Calculated properties

Q: What does DFT (r2SCAN) give for a (1 1 1)-oriented surface of strontium fluoride (No. 225) (fluorite lattice, 16.7 Å thick slab, relaxed 1×1 supercell, fracture between layers 1.67 Å apart, both surfaces ending in F, surface F atom)?
A: The outward displacement from the ideal bulk position is -0.05 Å, the in-plane displacement from the bulk position is 0.00 Å, the q$_{Bader}$ is -0.87 e and the nearest F–Sr separation is 2.496 Å.

Q: What does rev-vdW-DF2 give for the reaction SiCl4* → SiCl3* + Cl* on Si-terminated Mo3Si(110) precovered with 5.9 I per nm² (1.35 nm² cell) (remark: this method missed its lab check on clean surfaces' barriers; the layer rearranges into a higher form than its reference, and a lower one may exist; DFT didn't follow the whole path; the clean surface's value is doubtful)?
A: The difference in gas-referenced transition-state energy between the covered and clean surfaces (covered − clean) is 2.47 eV.

Task: estimate the PBEsol on r2SCAN geometries result for vacancy-mediated migration of iron in hafnium carbide (No. 225) (substituting for C, as a complex with a vacant C site) (remark: not checked against measurements).
Answer: impurity–vacancy binding energy (positive if attractive) 0.29 eV

Q: What does r2SCAN+rVV10 give for XeF$_2$ on unpassivated, bare Ta(110) (coverage 0.81 per nm², reacted: split into Xe (unbound) and 2 × F (on Ta), 2 Xe-F bonds opened)?
A: The length of the shortest adsorbate-to-surface F-Ta bond is 2.19 Å.

Q: What does transition-state theory on r2SCAN+rVV10 give for the reaction Si2H6(g) → SiH3* + SiH3* (dissociative adsorption; SiH3 goes to the Sb atom and SiH3 to the Ga atom) at two bonded surface atoms (bare Ga and bare Sb) on GaSb(110) clean surface (1.58 nm² surface cell) (remark: this method missed its lab check on barriers)?
A: The log10 of the rate in s⁻¹ per unoccupied site for gas-phase reactant at 1 Torr crossing the barrier at 400 °C is -5.8, the log10 of the rate in s⁻¹ per unoccupied site for gas-phase reactant at 1 Torr crossing the barrier at 550 °C is -4.3, the log10 of the rate in s⁻¹ per unoccupied site for gas-phase reactant at 1 Torr crossing the barrier at 700 °C is -3.3, the log₁₀ of the first-order rate constant for reaction from the adsorbed state, in s⁻¹, at 400 °C is 1.0, the log₁₀ of the first-order rate constant for reaction from the adsorbed state, in s⁻¹, at 550 °C is 3.1 and the log₁₀ of the first-order rate constant for reaction from the adsorbed state, in s⁻¹, at 700 °C is 4.5.

Task: estimate the harmonic transition-state theory on optB88-vdW//rev-vdW-DF2 result for the reaction Al(iPr-amd)Cl2* → Al(iPr-amd)Cl* + Cl* on Al/Cu-terminated θ-CuAl2(101) (iPr-amd: N,N'-diisopropylacetamidinate) (remark: the same calculation in rev-vdW-DF2 missed its lab check on barriers).
Answer: log₁₀ of the forward rate constant k$_f$ (s⁻¹) at 200 °C 11.9, log₁₀ of the forward rate constant k$_f$ (s⁻¹) at 300 °C 12.1, log₁₀ of the forward rate constant k$_f$ (s⁻¹) at 400 °C 12.2, log10 of the backward rate constant in site⁻¹ s⁻¹ at 300 °C and unit coverages 9.3 and log10 of the reactive sticking coefficient at 300 °C 0.0

Task: estimate the hybrid DFT (HSE06) result for an O vacancy with added NH near the a-HfO$_2$/a-In$_2$O$_3$ interface (a-HfO$_2$ side of interface 1, d = 2.0 Å) (remark: one site in one model; a lower state of another sort isn't counted; a lower structure may be missing; the passivant doesn't stay bonded at the defect; the defect moves or rebonds away from this site; a nearby site is lower; not checked against measurements).
Answer: E$_{bind}$(NH) (relative to the isolated radical, Fermi energy at the VBM of amorphous In$_2$O$_3$, positive if exothermic) 8.53 eV and E$_b$(NH) (free-radical reference, E$_F$ at mid-gap of a-In$_2$O$_3$, positive if bound) 4.46 eV

Q: What does HSE06 on r2SCAN geometries give for rhodium interstitial in amorphous Sc$_2$O$_3$ (q = +2 e, Fermi level in mid-gap, arithmetic mean over the global-minimum sites of the cells) (remark: not checked against measurements; a learned potential made the glass)?
A: The solution energy relative to a free Rh atom is -2.69 eV.